At the r²SCAN+rVV10 level, LaAgMgTe3 in P21/m (at 300 K) shows a cubic anharmonic force as a percentage of the harmonic force at classical thermal displacements of 22, a percent of heat-carrying phonon scattering due to four-phonon processes of 9 and a Wigner coherence term as a percentage of total κL of 16.
According to r²SCAN, V2Co2GaSb in I-42d (at 300 K) has a cubic anharmonic force as a percentage of the harmonic force at classical thermal displacements of 13, a percent of heat-carrying phonon scattering due to four-phonon processes of 3 and a Wigner coherence term as a percentage of total κL of 2.
According to r²SCAN+U, CuMnO2 in C2/m (at 600 K) has a cubic anharmonic force as a percentage of the harmonic force at classical thermal displacements of 26, a percent of heat-carrying phonon scattering due to four-phonon processes of 22 and a Wigner coherence term as a percentage of total κL of 2.
At the r²SCAN level, CaZrO3 (calcium zirconium oxide) in Cmcm (at 600 K) shows a cubic anharmonic force as a percentage of the harmonic force at classical thermal displacements of 20, a percent of heat-carrying phonon scattering due to four-phonon processes of 22 and a Wigner coherence term as a percentage of total κL of 19.
According to r²SCAN+rVV10, Mg3MnTe4 in P-4m2 (at 300 K) has a cubic anharmonic force as a percentage of the harmonic force at classical thermal displacements of 23, a percent of heat-carrying phonon scattering due to four-phonon processes of 21 and a Wigner coherence term as a percentage of total κL of 1.
At the r²SCAN level, CaScAlSiO6 in P21/c (at 300 K) shows a cubic anharmonic force as a percentage of the harmonic force at classical thermal displacements of 14, a percent of heat-carrying phonon scattering due to four-phonon processes of 9 and a Wigner coherence term as a percentage of total κL of 14.
At the r²SCAN+U level, La2FeAlO6 in R-3 (at 300 K) shows a cubic anharmonic force as a percentage of the harmonic force at classical thermal displacements of 13, a percent of heat-carrying phonon scattering due to four-phonon processes of 17 and a Wigner coherence term as a percentage of total κL of 13.
At the r²SCAN level, PrYbS3 in Cmcm (at 300 K) shows a cubic anharmonic force as a percentage of the harmonic force at classical thermal displacements of 18, a percent of heat-carrying phonon scattering due to four-phonon processes of 8 and a Wigner coherence term as a percentage of total κL of 3.
At the r²SCAN level, CuRuF6 in P-1 (at 600 K) shows a cubic anharmonic force as a percentage of the harmonic force at classical thermal displacements of 26, a percent of heat-carrying phonon scattering due to four-phonon processes of 23 and a Wigner coherence term as a percentage of total κL of 16.
According to r²SCAN, Ca2(AsO4)Cl in Pbcm (at 600 K) has a cubic anharmonic force as a percentage of the harmonic force at classical thermal displacements of 23, a percent of heat-carrying phonon scattering due to four-phonon processes of 17 and a Wigner coherence term as a percentage of total κL of 41.
At the r²SCAN level, NdZnPO in R-3m (at 600 K) shows a cubic anharmonic force as a percentage of the harmonic force at classical thermal displacements of 26, a percent of heat-carrying phonon scattering due to four-phonon processes of 12 and a Wigner coherence term as a percentage of total κL of 5.
At the r²SCAN level, CuAl3As2Se2 in P-4m2 (at 600 K) shows a cubic anharmonic force as a percentage of the harmonic force at classical thermal displacements of 26, a percent of heat-carrying phonon scattering due to four-phonon processes of 25 and a Wigner coherence term as a percentage of total κL of 3.
At the r²SCAN level, Ti5Al2C3 MAX phase (at 300 K) shows a cubic anharmonic force as a percentage of the harmonic force at classical thermal displacements of 12, a percent of heat-carrying phonon scattering due to four-phonon processes of 12 and a Wigner coherence term as a percentage of total κL of 1.
At the r²SCAN level, ThAgPO in P4/nmm (at 300 K) (remark: These force constants put the top of the spectrum at 499 cm⁻¹, where frozen waves give 563, so the fit is doubtful) shows a cubic anharmonic force as a percentage of the harmonic force at classical thermal displacements of 15, a percent of heat-carrying phonon scattering due to four-phonon processes of 16 and a Wigner coherence term as a percentage of total κL of 4.
According to r²SCAN, AgV2O6 in P-1 (at 300 K) has a cubic anharmonic force as a percentage of the harmonic force at classical thermal displacements of 16, a percent of heat-carrying phonon scattering due to four-phonon processes of 7 and a Wigner coherence term as a percentage of total κL of 6.
At the r²SCAN level, Li8SiO6 in P63cm (at 300 K) shows a cubic anharmonic force as a percentage of the harmonic force at classical thermal displacements of 19, a percent of heat-carrying phonon scattering due to four-phonon processes of 4 and a Wigner coherence term as a percentage of total κL of 9.